Calculated properties

According to r2SCAN+rVV10, a (0001)-oriented surface of BaMg5Bi4 (P-3m1) (top layer a half-occupied layer of Mg, then Bi) has an outer atoms move out from slab middle (Mg) of -1.16 Å.
According to DFT-r2SCAN, a (111)-oriented surface of BaCaGaF7 (P2/c) (top layer 4 F, then 3 F) has an outer atoms move out from slab middle (F) of -0.11 Å.
At the DFT-r2SCAN level, a (110)-oriented surface of Mn2Ga5 (P4/mbm) (top layer MnGa2, then 2 Ga) shows an outer atoms move out from slab middle (Mn) of -0.08 Å and an outer atoms move out from slab middle (Ga) of 0.32 Å.
According to r2SCAN+U, a (100)-oriented surface of MnTiSb2O8 (Cmmm) (top layer 2 O, then MnTiSb2O4) has an outer atoms move out from slab middle (O) of -0.17 Å.
According to DFT-r2SCAN, a (112)-oriented surface of double perovskite Sr2CuOsO6 (top layer a half-occupied layer of O, then O) has an outer atoms move out from slab middle (O) of -0.17 Å.
According to DFT-r2SCAN, a (101)-oriented surface of Li2AuSn2 (I4_1/amd) (top layer Sn, then Li) has an outer atoms move out from slab middle (Sn) of -1.19 Å.
At the DFT-r2SCAN level, the (001) surface of TbAgAs2 (Pnma) (ending in As over TbAgAs) shows an outer atoms move out from slab middle (As) of -0.34 Å.
At the DFT-r2SCAN level, a (100)-oriented surface of Ho2CdGe2 (P4/mbm) (top layer a half-occupied layer of Cd, then Ge) shows an outer atoms move out from slab middle (Cd) of -0.09 Å.
According to DFT-r2SCAN, a (10-11)-oriented surface of ThAl3 (P6_3/mmc) (top layer 2 Al, then Th) has an outer atoms move out from slab middle (Al) of -0.13 Å.
According to DFT-r2SCAN, a (210)-oriented surface of VCoSi (Pnma) (top layer Si, then V) has an outer atoms move out from slab middle (Si) of 0.12 Å.
At the r2SCAN+rVV10 level, a (011)-oriented surface of BaLaAlTe4 (P2_1/m) (top layer Te, then Ba, Te and Te) shows an outer atoms move out from slab middle (Te) of -0.24 Å.
At the r2SCAN+rVV10 level, the (100) surface of LaBiIn2Se4 (P2/m) (ending in half a plane of BiIn over Se) shows an outer atoms move out from slab middle (Bi) of -0.50 Å and an outer atoms move out from slab middle (In) of -0.15 Å.
According to r2SCAN+rVV10, a (100)-oriented surface of CuGaGeTe4 (I-4) (top layer 2 Te, then CuGaGe) has an outer atoms move out from slab middle (Te) of -0.10 Å.
At the DFT-r2SCAN level, a (110)-oriented surface of BaZn13 (Fm-3c) (top layer a half-occupied layer of BaZn, then Zn) shows an outer atoms move out from slab middle (Ba) of 0.03 Å and an outer atoms move out from slab middle (Zn) of -0.01 Å.
At the DFT-r2SCAN level, a (010)-oriented surface of KVO3 (Pbcm) (top layer O, then K) shows an outer atoms move out from slab middle (O) of 0.00 Å.
According to DFT-r2SCAN, a (0001)-oriented surface of Al8C3N4 (R-3m) (top layer Al, then C) has an outer atoms move out from slab middle (Al) of -0.07 Å.
At the r2SCAN+rVV10 level, a (100)-oriented surface of PbLa3I3 (I4_132) (top layer LaI, then PbLaI) shows an outer atoms move out from slab middle (I) of 0.02 Å and an outer atoms move out from slab middle (La) of -0.32 Å.
At the DFT-r2SCAN level, a (110)-oriented surface of Ir5Sn7 (I4mm) (top layer a half-occupied layer of Sn, then Sn) shows an outer atoms move out from slab middle (Sn) of -0.35 Å.
According to DFT-r2SCAN, the (101) surface of Bi2TiO5 (Pnma) (ending in half a plane of O over O, Ti, half a plane of O and Bi) has an outer atoms move out from slab middle (O) of -1.01 Å.
At the DFT-r2SCAN level, the (011) surface of Gd3NbO7 (C2221) (ending in O over O and O) shows an outer atoms move out from slab middle (O) of 0.01 Å.
According to DFT-r2SCAN, a (0001)-oriented surface of NdCuSi (P6_3/mmc) (top layer a half-occupied layer of Nd, then CuSi) has an outer atoms move out from slab middle (Nd) of -0.37 Å.
At the r2SCAN+rVV10 level, a (001)-oriented surface of ZrTeSeS (P2_1/m) (top layer Te, then Se) shows an outer atoms move out from slab middle (Te) of 0.01 Å.
According to DFT-r2SCAN, a (10-12)-oriented surface of RhB (P6_3/mmc) (top layer Rh, then 2 B) has an outer atoms move out from slab middle (Rh) of -0.16 Å.
At the DFT-r2SCAN level, a (100)-oriented surface of Ba2Ge (Pnma) (top layer Ba, then Ba and 2 Ge) (remark: The ionisation energy lies outside the usual range, so it may be wrong) shows an outer atoms move out from slab middle (Ba) of -0.39 Å.
At the DFT-r2SCAN level, a (100)-oriented surface of Mg4CuGa (I422) (top layer a half-occupied layer of CuGa, then 2 Mg) shows an outer atoms move out from slab middle (Cu) of -0.39 Å and an outer atoms move out from slab middle (Ga) of -0.16 Å.
At the DFT-r2SCAN level, a (001)-oriented surface of BaNi2S4 (P2_1/m) (top layer Ba (out of BaS), then S (out of BaS) and S) shows an outer atoms move out from slab middle (Ba) of -0.40 Å.
According to DFT-r2SCAN, the (001) surface of Na3MgHP2O8 (P-1) (ending in half a plane of NaH over O) has an outer atoms move out from slab middle (H) of -0.35 Å and an outer atoms move out from slab middle (Na) of -0.30 Å.
According to DFT-r2SCAN, the (110) surface of Pb2Ti4O9F2 (C2/m) (ending in Pb over O) has an outer atoms move out from slab middle (Pb) of -0.27 Å.
At the DFT-r2SCAN level, a (001)-oriented surface of Cu2ZnSiSe2S2 (C2) (top layer a half-occupied layer of Zn, then Se) shows an outer atoms move out from slab middle (Zn) of -1.39 Å.
At the r2SCAN+rVV10 level, a (010)-oriented surface of Cu2HgSiTe3Se (Cm) (top layer CuTe, then HgSiTeSe) shows an outer atoms move out from slab middle (Te) of 0.25 Å and an outer atoms move out from slab middle (Cu) of -1.02 Å.
At the DFT-r2SCAN level, a (11-1)-oriented surface of Ag2NiCr2S6 (C2/m) (top layer S, then AgCr) shows an outer atoms move out from slab middle (S) of 0.05 Å.
At the DFT-r2SCAN level, a (010)-oriented surface of HfZr5N5 (C2/m) (top layer HfZr5N5, then HfZr5N5) shows an outer atoms move out from slab middle (Hf) of -0.16 Å, an outer atoms move out from slab middle (Zr) of -0.09 Å and an outer atoms move out from slab middle (N) of 0.06 Å.